DFT results

formula, symmetry, system, theory, remark, result
4H-ZnS, -, +2.4% [11-20] uniaxial strain, LDA, -, E(ε) − E(0) 3.211 meV per atom; longitudinal stress in uniaxial tension (+) or compression (−) 2.239 GPa
Mn2GeSe4, Cmmm, on the lattice of Mn2SnSe4, HSE06, -, net spin moment 0.00 μB/atom
tetragonal LiSrP, P4/nmm, -, GAM, without LO-TO splitting, highest Γ-point phonon frequency 379 cm^-1
tetragonal SrCr2C2, I4/mmm, -, vdW-DF-cx, -, D(E) averaged from about 0.2 eV below to about 0.2 eV above EF 0.884 states/eV per atom; degree of spin polarisation around EF -3.49 %; maximum site-projected spin moment 0.177 μB
orthorhombic PH2F3, Cmcm, at a pressure of 0.5 GPa, rVV10, -, lowest zone-center optical phonon frequency (negative if imaginary) -35.35 cm^-1
monoclinic NiNb, P21/m, lattice parameters set to NiHf values, r²SCAN, -, lowest zone-center optical phonon frequency (negative if imaginary) 106.0 cm^-1
orthorhombic La3CuNi, Cmcm, -, HSE06, -, mean atomic volume 26.9 Å3/atom
cubic MgZrIrCo, F-43m, +1.5% isotropic strain within the (110) plane, PBEsol, -, D(E) averaged from about 0.2 eV below to about 0.2 eV above EF 0.356 states/eV per atom; mean carrier speed at the Fermi energy 3.296 10⁵ m/s; E(ε) − E(0) 6.067 meV per atom; ⟨σ∥⟩ (tension positive) 4.080 GPa
rhombohedral Zr3ON, R-3, -, HISS, -, mean atomic volume 14.2 Å3/atom
TaTi2MoCo2, Fmm2, -, PBEsol, without LO-TO splitting, highest Γ-point phonon frequency 316 cm^-1
rhombohedral NaCeSe2, R-3m, -, r²SCAN, -, maximum site-projected spin moment 1.011 μB
orthorhombic K2CdTe2, Ibam, -, PBEsol, -, lowest zone-center optical phonon frequency (negative if imaginary) 44.37 cm^-1; average high-frequency dielectric constant 5.038; orientationally averaged refractive index in the long-wavelength limit 2.244
tetragonal CaAl2Te4, P4/nbm, -, r²SCAN, -, lattice parameter a 8.160 Å; lattice parameter c 6.733 Å; crystallographic density Dx 4.478 g/cm3; average nearest-neighbour interatomic distance 2.741 Å
triclinic RbHgBiBr5Cl, P1, -, HSE06, -, calculated bandgap energy 3.50 eV
Hg4SSeTe2, I-42m, +1.2% uniaxial strain along [110], Stillinger-Weber (force field), without LO-TO splitting, highest Γ-point phonon frequency 323 cm^-1
tetragonal BaYNO, P4/mmm, -, SCAN, -, hole effective mass mh* harmonically averaged over directions 0.244 m₀
tetragonal FeCo2Sb, I4/mmm, -0.5% isotropic strain within the (001) plane, PBEsol, -, lattice parameter a 3.873 Å; lattice parameter c 6.718 Å; crystallographic density Dx 9.739 g/cm3; average nearest-neighbour interatomic distance 2.563 Å; shortest Fe nearest-neighbour distance 2.563 Å; longest Fe bond length in the first coordination shell 2.738 Å
In2TeS4, C2/m, -, RS-DDH+SOC, -, calculated minimum direct band gap 2.102 eV
rhombohedral ordered GaAs0.4Sb0.6, R3m, -, r2SCAN+D3(BJ)+SOC, doubtful: it includes the strain energy of another functional's geometry, formation enthalpy -0.27 eV atom⁻¹
Cr3WSb8, P422, -1.2% biaxial strain in the (110) plane, r²SCAN, -, lowest zone-center optical phonon frequency (negative if imaginary) 48.69 cm^-1
tetragonal Ba3BeN2O, P4/mmm, -, TPSS, -, electron effective mass 0.51 m₀
tetragonal BaGaAl, P4/nmm, -, HISS, -, calculated bandgap energy 0.00 eV
cubic PtMn, Pm-3m, lattice parameters set to NiMn values, HSE06, without LO-TO splitting, highest Γ-point phonon frequency 290 cm^-1
orthorhombic Sc2Se3, Pnma, -, HISS, -, electron effective mass 0.36 m₀